With PBEsol, we obtain for a (10-11)-oriented surface of Ta6CN2 in P312 a surface formation energy of 3.2 J/m².

With HSE06, we obtain for Al3H6B2C3P5O20 in P21 an average volume per atom of 12 A^3/atom.

Calculations on a (11-1)-oriented surface of Sn8Bi9Te9 in C2/m with r2SCAN+rVV10 (remark: perhaps lowered by a distortion) yield a surface formation energy of 0.4 J/m².

Calculations on the (02-21) surface of In2(CN2)3 in R-3c with r2SCAN yield a surface formation energy of 0.6 J/m².

With r2SCAN, we obtain for Pd2Pt2Cu in P-3m1 a calculated bandgap energy of 0.0 eV.

With RPBE, we obtain for a (101)-oriented surface of Ga4Ag3Se8 in P-4 (remark: relaxed again to a volume 11% larger than its try's) an E_ad of H using RPBE of -0.87 eV, a ΔE_OH* (RPBE) of 0.36 eV and a H adsorption energy minus OH adsorption energy (RPBE) of -1.23 eV.

With r2SCAN+U, we obtain for Ca8Ni15SiO24(O2)8 in Pm (remark: the magnetic order is undecided) a saturation magnetization of 0.03 T and an energy of the lowest non-ferromagnetic order relative to the ferromagnetic state of -3 meV per magnetic atom.

With r2SCAN, we obtain for a (10-10)-oriented surface of NiZr6Sb2 in P-62m (no spin) a surface formation energy of 1.6 J/m².